First-principles data

According to r2SCAN+rVV10, Au2SeS (Cm, No. 8) has a density of states effective mass of holes of 1.0 mₑ, an effective valence band density of states (300 K) of 2.7e+19 per cm³ and a VB1–VB2 splitting of 0.59 eV. At the r2SCAN+rVV10 level, C5H8LiNO4 (P1, No. 1) shows a density of states effective mass of holes of 6.2 mₑ, an effective valence band density of states (300 K) of 3.9e+20 per cm³ and a VB1–VB2 splitting of 0.07 eV. According to r2SCAN+rVV10, KTaOBr4 (C2, No. 5) has a density of states effective mass of holes of 4.8 mₑ, an effective valence band density of states (300 K) of 2.6e+20 per cm³ and a VB1–VB2 splitting of 0.03 eV. At the r2SCAN+rVV10 level, ErICl2 (C2/m) shows a density of states effective mass of holes of 11 mₑ, an effective valence band density of states (300 K) of 9.7e+20 per cm³ and a VB1–VB2 splitting of 0.03 eV. According to r2SCAN+rVV10, PbAlBrCl4 (C2/m, No. 12) has a density of states effective mass of holes of 3.4 mₑ, an effective valence band density of states (300 K) of 1.6e+20 per cm³ and a VB1–VB2 splitting of 0.18 eV. According to r2SCAN+rVV10, InUBr6 (C2/m, No. 12) has a density of states effective mass of holes of 3.0 mₑ, an effective valence band density of states (300 K) of 1.3e+20 per cm³ and a VB1–VB2 splitting in the spin channel of the VBM of 0.23 eV. At the r2SCAN+rVV10 level, NiCoP2S6 (C2, No. 5) shows a density of states effective mass of holes of 4.7 mₑ, an effective valence band density of states (300 K) of 2.6e+20 per cm³ and a VB1–VB2 splitting in the spin channel of the VBM of 0.00 eV. According to r2SCAN+rVV10, AlH5 (P2/m, No. 10) has a density of states effective mass of holes of 3.1 mₑ, an effective valence band density of states (300 K) of 1.4e+20 per cm³ and a VB1–VB2 splitting of 2.08 eV. At the r2SCAN+rVV10 level, MgGeF4 (C2, No. 5) shows a density of states effective mass of holes of 4.4 mₑ, an effective valence band density of states (300 K) of 2.3e+20 per cm³ and a VB1–VB2 splitting of 0.69 eV. At the r2SCAN+rVV10 level, TlGeSbO4 (P2_1/m, No. 11) shows a density of states effective mass of holes of 5.6 mₑ, an effective valence band density of states (300 K) of 3.3e+20 per cm³ and a VB1–VB2 splitting of 0.00 eV. According to r2SCAN+rVV10, C8H6Cu2I2N2 (P2_1/c, No. 14) has a density of states effective mass of holes of 6.7 mₑ, an effective valence band density of states (300 K) of 4.4e+20 per cm³ and a VB1–VB2 splitting of 0.00 eV. At the r2SCAN+rVV10 level, CaHAt2 (P-1, No. 2) shows a density of states effective mass of holes of 2.2 mₑ, an effective valence band density of states (300 K) of 8.3e+19 per cm³ and a VB1–VB2 splitting of 0.00 eV. According to r2SCAN+U+rVV10, AgMnBr5 (P1, No. 1) has a density of states effective mass of holes of 6.3 mₑ, an effective valence band density of states (300 K) of 4e+20 per cm³ and a VB1–VB2 splitting in the spin channel of the VBM of 0.01 eV. At the r2SCAN+rVV10 level, GdTeI (Pmmn) shows a density of states effective mass of holes of 1.4 mₑ, an effective valence band density of states (300 K) of 4.1e+19 per cm³ and a VB1–VB2 splitting in the spin channel of the VBM of 0.09 eV. According to r2SCAN+rVV10, IrV2S6 (P-1, No. 2) has a density of states effective mass of holes of 4.6 mₑ, an effective valence band density of states (300 K) of 2.5e+20 per cm³ and a VB1–VB2 splitting in the spin channel of the VBM of 0.07 eV. At the r2SCAN+rVV10 level, GdO(NO3) (Aem2) shows a density of states effective mass of holes of 3.5 mₑ, an effective valence band density of states (300 K) of 1.6e+20 per cm³ and a VB1–VB2 splitting in the spin channel of the VBM of 0.09 eV. At the r2SCAN+rVV10 level, C14H14AgN5O3 (P2/c, No. 13) shows a density of states effective mass of holes of 8.6 mₑ, an effective valence band density of states (300 K) of 6.3e+20 per cm³ and a VB1–VB2 splitting of 0.00 eV. At the r2SCAN+rVV10 level, PtSnF6 (C2/m) shows a density of states effective mass of holes of 12 mₑ, an effective valence band density of states (300 K) of 1.1e+21 per cm³ and a VB1–VB2 splitting of 0.20 eV. According to r2SCAN+U+rVV10, TiCl3 (C2/m, No. 12) has a density of states effective mass of holes of 9.3 mₑ, an effective valence band density of states (300 K) of 7.1e+20 per cm³ and a VB1–VB2 splitting in the spin channel of the VBM of 0.01 eV. At the r2SCAN+rVV10 level, C28H16Cu2FeN12 (P-1, No. 2) shows a density of states effective mass of holes of 9.1 mₑ, an effective valence band density of states (300 K) of 6.9e+20 per cm³ and a VB1–VB2 splitting of 0.11 eV. At the r2SCAN+rVV10 level, AgSH (Aem2) shows a density of states effective mass of holes of 0.60 mₑ, an effective valence band density of states (300 K) of 1.2e+19 per cm³ and a VB1–VB2 splitting of 2.07 eV. At the r2SCAN+rVV10 level, Ge4SiS6 (Cc, No. 9) shows a density of states effective mass of holes of 2.3 mₑ, an effective valence band density of states (300 K) of 8.8e+19 per cm³ and a VB1–VB2 splitting of 0.13 eV. At the r2SCAN+rVV10 level, HgC4N2H4Br2 (C2/m, No. 12) shows a density of states effective mass of holes of 3.1 mₑ, an effective valence band density of states (300 K) of 1.4e+20 per cm³ and a VB1–VB2 splitting of 0.25 eV. According to r2SCAN+rVV10, MgSnGe2Cl8 (P-1, No. 2) has a density of states effective mass of holes of 1.8 mₑ, an effective valence band density of states (300 K) of 5.8e+19 per cm³ and a VB1–VB2 splitting of 0.61 eV.